Calculated properties

At the GGA-PBEsol level, Pt5W in P4/mmm shows a density of states within about 0.2 eV of the Fermi level of 1.200 states/eV per atom.

At the GGA-PBEsol level, Cs2MoCl4IBr in I4mm shows a density of states within about 0.2 eV of the Fermi level of 0.682 states/eV per atom, a spin polarisation near the Fermi level of 100 % and a largest spin moment on one atom of 1.624 μB.